Calculated properties

Crystal; Case; Functional; Remark; Segregation energy from the ninth atomic layer to the top atomic layer (a covered site) (negative if favourable) [eV]; Segregation energy from the ninth atomic layer to the top atomic layer (a threefold site next to one anion) (negative if favourable) [eV]; Segregation energy from the ninth to the third atomic layer (negative if favorable) [eV]; ΔE(9→5) for segregation between atomic layers (negative if favourable) [eV]
H-covered GaP(001), 2×2 reconstructed; neutral S atom on P's site, one H on each dimer, 1.18 nm² cell; r2SCAN+rVV10; "this method missed its lab check; includes a rearrangement of the surface"; -0.64; -1.00; -0.30; -0.06